formula	case	theory	remark	mean bond length of Ca [Å]	shortest bond of Ca [Å]	effective coordination number of Ca	largest displacement of Ca from its ideal site [Å]	mean bond length of Ti [Å]	shortest bond of Ti [Å]
perovskite CaTiO3 with 1 W for Ti and 1 Ca vacancy in 8 formula units	lowest arrangement found, stress-free, space group P1	r²SCAN+rVV10	not checked against measurements	2.464	2.306	7.8	0.33	1.946	1.816